Simulation summary

HgGaAlTe2Se2 (C2) by vdW-DF-cx (remark: doubtful: it includes the strain energy of another functional's geometry) → energy relative to the composition-weighted average of HgGaAlTe4 and HgGaAlSe4 in their I-4 forms 8.596 meV atom⁻¹
AlGaHgTe3Se (P1) by HSE06 (remark: doubtful: it includes the strain energy of another functional's geometry) → energy relative to the composition-weighted average of HgGaAlTe4 and HgGaAlSe4 in their I-4 forms 7.289 meV atom⁻¹